r2SCAN meta-GGA predicts that Cu3AsO2Se2 (C2) has a density of states within about 0.2 eV of the Fermi energy of 0.599 states/eV per atom.
DFT (PBEsol) gives Zn2PdBa (R-3m) a density of states within about 0.2 eV of the Fermi energy of 0.608 states/eV per atom, an average vF of 4.883 10⁵ m/s, a GH of 16.48 GPa, a polycrystalline Young's modulus (Hill) of 44.92 GPa, a single-crystal elastic constant C11 of 111.3 GPa and a single-crystal elastic constant C12 of 56.51 GPa.
mBEEF predicts that ZnV4C2Sb (P-6m2) has a density of states within about 0.2 eV of the Fermi energy of 0.804 states/eV per atom.
r2SCAN+SOC predicts that In4NP3 (R3m) ((0001)-plane biaxial strain: +3%) (remark: doubtful: the average over energy may be far from the value at the Fermi level itself, and can even change the other way) has a density of states within about 0.2 eV of the Fermi energy of 0.040 states/eV per atom.
DFT-LDA predicts that MgYZnGa (F-43m) (on the lattice of MgYAuGa) has a density of states within about 0.2 eV of the Fermi energy of 0.238 states/eV per atom and an average vF of 5.990 10⁵ m/s.
r2SCAN meta-GGA gives Ga2In2N3As (Pmm2) ((010)-plane biaxial strain: +1.2%) a density of states within about 0.2 eV of the Fermi energy of 0.092 states/eV per atom, an elastic strain energy of 3.191 meV atom⁻¹ and a mean in-plane stress (negative in compression) of 2.671 GPa.
r2SCAN+rVV10 gives LiRuO3 (Pmmm) (lattice parameters set to RuAgO3 values) a density of states within about 0.2 eV of the Fermi energy of 0.690 states/eV per atom.
MS0 predicts that PtHf2Te6 (P-3m1) has a density of states within about 0.2 eV of the Fermi energy of 0.259 states/eV per atom.
DFT (PBEsol) gives VZrHf2N4 (Pmmm) a density of states within about 0.2 eV of the Fermi energy of 0.439 states/eV per atom, a spin polarization ratio near the Fermi energy of 18.49 % and a maximum local spin moment of 1.105 μ_B.
DFT (PBEsol) predicts that boron phosphide (BP) (P63/mmc) (under an applied pressure of 2 GPa) has a density of states within about 0.2 eV of the Fermi energy of 0.267 states/eV per atom and an average vF of 10.60 10⁵ m/s.
r2SCAN meta-GGA gives In2Pd3W (P4/mmm) a density of states within about 0.2 eV of the Fermi energy of 0.515 states/eV per atom.
r2SCAN+SOC gives SnNa2STe2 (P3m1) (remark: doubtful) a density of states within about 0.2 eV of the Fermi energy of 0.542 states/eV per atom.
r2SCAN+rVV10 gives IrCoRuW (Pmmm) a density of states within about 0.2 eV of the Fermi energy of 0.437 states/eV per atom and an average vF of 5.229 10⁵ m/s.
mBEEF gives Mn4TiSc (F-43m) ((111)-plane biaxial strain: -3%) (remark: doubtful) a density of states within about 0.2 eV of the Fermi energy of 0.858 states/eV per atom, a spin polarization ratio near the Fermi energy of 31.33 % and a maximum local spin moment of 2.583 μ_B.
TM predicts that YScSi (I4/mmm) has a density of states within about 0.2 eV of the Fermi energy of 1.203 states/eV per atom.
HSE12+SOC predicts that LaRuCoAs2 (I-4m2) (on the lattice of SrRuCoAs2) has a density of states within about 0.2 eV of the Fermi energy of 0.270 states/eV per atom.